Calculated properties

## beta-gallium oxide, gallium-site tin next to oxygen-site fluorine, charge 0, on the O site with 3 Ga at 1.84 to 1.94 Å and the Ga site with 6 O at 1.94 to 2.07 Å, atom: F with 2 Ga at 1.90 to 2.02 Å and 2 O at 2.45 to 2.47 Å, part of the defect
r2SCAN results
ground-state Bader charge of F: -0.81 e

## BP:Se (F-43m, [Se] = 1.3×10²¹ cm⁻³, 3.12% of the P sublattice), neutral dopants on a regular lattice, r2SCAN cell of the dopant-free crystal, SOC off
LAK on r2SCAN geometries results
remark: not checked against measurements
height of the Fermi level above the conduction band bottom for rigid-band doping of the pure crystal to the same free-electron density: 0.296 eV
Fermi-level DOS of the undoped crystal in the rigid-band approximation (RBA) at the same electron density n: 6.9e+21 per eV per cm³

## surface obtained by adding 7.1 Cl atoms per nm² to bare W(110), recoil ejection of WCl from the surface, whole WCl group kicked away from the surface along its normal, ligands shared with neighbours included, 10 W-W, 1 W-Cl and 2 Cl-W surface bonds, W 1.93 Å below the topmost atom, 0.85 nm² slab cell at 0 K, single trajectory, 12.68 eV recoil
r2SCAN molecular dynamics results
potential energy change at 16.15 fs: 1.39 eV
potential energy change at 33.79 fs: 3.41 eV
potential energy change at 53.72 fs: 4.62 eV
potential energy change at 76.16 fs: 6.67 eV
potential energy change at 101.92 fs: 8.03 eV
potential energy change at 136.14 fs: 9.51 eV

## gaseous PtH(GeH3)(CH3)2(CO)2
ωB97X-D3(BJ) results
μ$_{tot}$: 1.83 D

## hafnium disulfide (P$\bar{3}$m1, no. 164), 1T phase, [10$\bar{1}$0] uniaxial tensile loading, remaining stresses relaxed to zero
rev-vdW-DF2 results
remark: the same calculation in r2SCAN+rVV10 missed its lab check; in r2SCAN+rVV10 an instability sets in before the peak
ideal tensile strength (first maximum of the true stress): 17.1 GPa

## silicon, palladium interstitial defect, neutral defects at 1e20 cm⁻³
HSE06 (partly with r2SCAN force constants) + T-matrix and Boltzmann transport results
remark: the same calculation in r2SCAN missed its lab check; rough, as an atom is too loosely held to be harmonic
lattice thermal conductivity at room temperature with defect scattering from force-constant changes only (defect mass neglected): 83.1 W/m·K

## NH$_2$-terminated α-cristobalite SiO$_2$(101) (4.9 NH$_2$/nm²), band of the symmetric N-H stretch of NH2 bonded to Si (2 modes per cell) at the reacting site after the step N-H* + HfCl4 → N-HfCl3* + HCl, 1.6 nm² supercell
rev-vdW-DF2 results
remark: not checked against measurements; one of several forms of this termination; the product may have lower forms
surface-normal component of the infrared intensity per cell: 9.7 km/mol

## amorphous InGaO_x (In/Ga = 2/1), O atom (bonded to 2 In and 1 Ga; to 3 In and 1 Ga without the defect; 2.88 Å from the defect) at an O vacancy holding two H (charge 0; as two H on metals; the missing O was bonded to 2 In and 1 Ga; nearest metals Ga at 1.9 Å, In at 2.0 Å, In at 2.1 Å, In at 3.4 Å and In at 3.8 Å)
r2SCAN results
remark: such values missed their lab check; a learned potential made the glass; the structure isn't a minimum in HSE06; includes a lasting rearrangement of the glass
¹⁷O quadrupolar coupling constant C_Q: 4.91 MHz
asymmetry parameter of the nuclear quadrupole interaction: 0.47

## HZO (Pc, no. 7), hafnium-site scandium next to oxygen-site fluorine, polar orthorhombic phase, Hf and Zr in alternate (001) planes, charge 0, on the O site with 2 Hf at 2.04 to 2.13 Å and 1 Zr at 2.17 Å, atom: F with 1 Sc at 2.15 Å, 1 Hf at 2.25 Å, 1 Zr at 2.28 Å and 4 O at 2.49 to 2.76 Å, part of the defect
r2SCAN ΔSCF results
remark: such values missed their lab check, which had only other elements
F 1s core-level binding energy shift relative to substitutional F on the O site in charge state +1: -0.49 eV
initial-state term of ΔE$_B$(F 1s) (reference: F on the O site, defect charge +1): -0.50 eV
core-hole screening contribution to the F 1s binding-energy shift with respect to substitutional F_O with charge +1: 0.01 eV

## Pt adatom on bare InAs(110)
PBEsol results
remark: the same calculation in r2SCAN+rVV10 missed its lab check on barriers; the adatom is metastable, as it's lower once it enters or rearranges the surface; it may sink or react before it hops; probably depends on the cell's size
E$_d$ (hopping, easiest direction): 0.391 eV

## α-alumina, aluminum-site tantalum, charge +1, spin 1/2, about C1 symmetry, nucleus: Al with 6 O at 1.82 to 2.01 Å, 2.87 Å from the atom with the most spin
r2SCAN on HSE06 geometries results
remark: the isotropic part lacks core polarization
isotropic component of the aluminum-27 hyperfine interaction: 15.6 MHz
²⁷Al anisotropic hyperfine constant b (A∥ = a + 2b): 0.58 MHz

## zinc-blende GaAs (F-43m), interstitial Fe, charge +2, spin 2, about C3v symmetry, nucleus: As with 4 Ga at 2.51 to 2.52 Å and 1 Fe at 2.61 Å, 2.61 Å from the atom with the most spin
DD-PBE0 on HSE06 geometries results
remark: the isotropic part lacks core polarization
⁷⁵As isotropic hyperfine coupling constant a$_{iso}$: 6.07 MHz
axial hyperfine interaction parameter b for ⁷⁵As (where A∥ = a + 2b): -3.78 MHz

## Ca-Sn codoped zincblende GaN with 8.33% and 8.33% of the cations replaced, respectively, zero pressure, one Ga$_{40}$Ca$_4$Sn$_4$N$_{48}$ SQS
PBEsol results
remark: not checked against measurements
unit-cell dimension a: 4.592 Å

## gas-phase ligand-exchange reaction PtH$_3$F$_3$ + SiH$_4$ → PtH$_4$F$_2$ + SiH$_3$F
CCSD(T)//ωB97X-D3(BJ) results
remark: not checked against measurements; a species has a lower, rearranged form; strong spin-orbit coupling is left out; a species is a high-lying triplet, not what would really form
ΔH$_r$(T = 298 K): -240.0 kJ mol⁻¹

## amorphous GaZnO_x (Ga/Zn = 1/1), O atom (bonded to 2 Ga and 1 Zn; 3.84 Å from the defect) at an O vacancy holding one H (charge -1; as H on metal; the missing O was bonded to 2 Ga and 1 Zn; nearest metals Ga at 1.2 Å, Ga at 1.7 Å, Zn at 2.7 Å, Ga at 3.5 Å and Zn at 3.6 Å)
HSE06 on r2SCAN geometries results
remark: such values missed their lab check; a learned potential made the glass; metals trap two of the electrons
¹⁷O quadrupolar coupling constant C_Q: 5.60 MHz

## amorphous In-Zn oxide (In:Zn = 1:2), O atom (bonded to 3 In; 3.17 Å from the defect) at an O vacancy holding two H (charge +2; as one H on metal and a hydroxyl; the missing O was bonded to 2 In and 2 Zn; nearest metals Zn at 1.9 Å, In at 2.4 Å, Zn at 2.7 Å, In at 2.7 Å and Zn at 3.1 Å)
LAK on r2SCAN geometries results
remark: such values missed their lab check; a learned potential made the glass
¹⁷O quadrupolar coupling constant C_Q: 4.05 MHz